Calculated properties

Crystal, Space group, Case, Theory, Remark, MFP below which phonons contribute 50% of the lattice thermal conductivity [nm]
ZnInGaO4 (indium gallium zinc oxide), R3m, "Al substituting for In (Al(In)), ordered model, neutral, 1e20 defects/cm³, 300 K, relaxation-time approximation", PBEsol (partly with r²SCAN force constants) + T-matrix and Boltzmann transport, "the same calculation in r2SCAN missed its lab check; the real, disordered material conducts heat much less well", 180